Al1 Co2 Lu2 (Immm), (112) facet by r2SCAN -> workfunction 3.80 eV
Ag2 Ge1 Hg1 Se2 Te2 (C2) by HSE06+D3 -> V/N 27.6 A^3/atom
Ca2 Ga3 (Fdd2) by r2SCAN -> V/N 22.8 A^3/atom
B1 Mg1 Ru1 (Fddd) by r2SCAN+rVV10 -> incompressibility 171 GPa
Cd1 Cs3 Te3 (P1̄) by HSE06 -> calculated VBM–CBM gap 1.89 eV
Ba1 Mg2 Sb2 (P3̄m1) by r2SCAN+rVV10 -> ΔE_f -0.96 eV per atom
As3 Sc4 (I4̄3d), (310) facet by r2SCAN -> surface energy 1.12 J/m²
Au1 Zn4 Zr1 (P6/mmm) by r2SCAN -> shear modulus 46 GPa, elastic modulus (E) 123 GPa
dichromium carbide (Pnnm) by r2SCAN -> shear modulus 107 GPa, elastic modulus (E) 250 GPa
B33 ZrNi, (010) facet by BEEF-vdW, on RPBE's structures -> energy of adsorption E_ad of oxygen at the BEEF-vdW level -2.33 eV
La4 Ni3 Sn8 (Pmm2) by r2SCAN+rVV10 -> shear modulus 41 GPa, elastic modulus (E) 104 GPa
Ga3 Zn1 Zr4 (Pmm2) by r2SCAN -> elongation of the Wulff polyhedron 1.07, flatness of the crystal's equilibrium form 1.068, mean surface energy of the equilibrium morphology 1.68 J/m², nanoparticle formation energy (size 5 nm) -0.330 eV per atom, sphericity of the Wulff shape 0.91
Hg1 Mg1 Se4 Zn2 (I4̄) by r2SCAN+rVV10 -> ΔE_f -0.82 eV per atom
Br6 Gd1 Rb3 (C2), (001) facet by r2SCAN+rVV10 (remark: may be polar) -> surface energy 0.28 J/m²
Ge3P4 (P-43m), (100) surface by the study of adsorption in HSE06+D4 (starting from r2SCAN's structures) -> energy of adsorption of oxygen from D4-corrected HSE06 0.51 eV, energy of adsorption of sulfur from D4-corrected HSE06 -0.28 eV, difference in adsorption energies ΔE_ads(O) − ΔE_ads(S) from D4-corrected HSE06 0.784 eV
TlGaF6 (R-3) by r2SCAN+rVV10 -> ΔE_f -2.48 eV per atom